DFT results

According to r2SCAN, monoclinic CuAg2C3N3Se3 [Cm] has an enthalpy of formation of 0.28 eV atom⁻¹.

At the PBEsol level, hexagonal HfTaAsP [P-6m2] shows an enthalpy of formation of -0.92 eV atom⁻¹.

According to HSE06, monoclinic SrCu2In5 [C2/m] has an enthalpy of formation of -0.24 eV atom⁻¹.

At the HSE06 level, trigonal BaBi2O6 [P-31m] shows an enthalpy of formation of -1.37 eV atom⁻¹.